First-principles data

1. surface reaction MoF6_ad → MoF5_ad + F_ad on Si-terminated MoSi2(112) (tetragonal phase) in the presence of 4.8 coadsorbed I per nm², supercell area of 1.24 nm²: rev-vdW-DF2 (remark: the surface itself rearranges; the layer rearranges into a higher form than its reference, and a lower one may exist) molybdenum-fluorine distance in the activated complex (bond being broken) 3.33 Å, abs(ν_imag) at the TS, rigid slab 30 cm^-1, q_Bader(ads) at the TS -1.64 e, ΔE_ZPE‡ for the forward reaction -0.01 eV